First-principles data

crystal; space group; system; method; formation energy [eV]
Sr2CaIr; Pnma; neutral Ca vacancy, 32-atom cell, from the pure elements; PBEsol; 2.04